DFT results

Q: What does r2SCAN ΔSCF give for a vacancy of Be next to a vacancy of O in wurtzite BeO (P63mc) (charge 0, atom: Be with 4 O at 1.56 to 1.70 Å, 2.6 Å from the defect) (remark: such values missed their lab check, which had only other elements)?
A: The Be 1s core-level shift (CLS) referenced to the ideal bulk crystal is -0.71 eV, the Be 1s initial-state CLS vs. defect-free bulk is -0.71 eV and the final-state contribution to the Be 1s core-level shift relative to the perfect crystal is 0.00 eV.